1. rhombohedral SrCaU2O8 [No. 166]: PBE0 net magnetic moment 0.00 μB/atom
2. cubic MgSc2O4 [No. 227]: PBE0 net magnetic moment 0.00 μB/atom
3. Ti2TcOs [Fm-3m]: DFT (r2SCAN) net magnetic moment 0.00 μB/atom
4. tetragonal AgAlSnS4 [No. 82]: r2SCANh net magnetic moment 0.00 μB/atom
5. Mg2InPN4 [Pmn21]: r2SCANh net magnetic moment 0.00 μB/atom
6. orthorhombic indium(II) sulfide: r2SCAN+rVV10 net magnetic moment 0.00 μB/atom
7. CuGeAsS [R3m]: r2SCANh net magnetic moment 0.00 μB/atom
8. rhombohedral NaIrO2 [No. 166]: DFT (r2SCAN) net magnetic moment 0.00 μB/atom
9. hexagonal Zr2GeTe [No. 194]: r2SCAN+rVV10 net magnetic moment 0.00 μB/atom
10. Th2Ir6B [Fm-3m]: DFT (r2SCAN) net magnetic moment 0.00 μB/atom
11. CaZrSi2O7 [C2]: HSEsol net magnetic moment 0.00 μB/atom
12. Heusler Ni2TiIn: DFT-PBEsol net magnetic moment 0.00 μB/atom